DFT results

formula; system; theory; remark; core-level Zr 3d5/2 binding energy (from the vacuum level of the adsorbate-free surface, calibrated to one measured line) [eV]
hydroxylated (1̄11) surface of monoclinic ZrO₂ with 4.5 bridging OH groups per nm²; "surface Zr atom (bonded to 6 O, and to C of the adsorbate; 1.8 Å below the adsorbate-free surface's top heavy atom) beside reacted CF2 (split into CHFO (with OH from the slab, on Zr) and F (on Zr)), adsorbed at an areal density of 0.75/nm²"; r2SCAN ΔSCF on r2SCAN+rVV10 geometries; "its lab check passed, but had no case like this; its calibration, in a metal, may not carry over; other products may be lower; less sure for a transition metal in a compound"; 186.08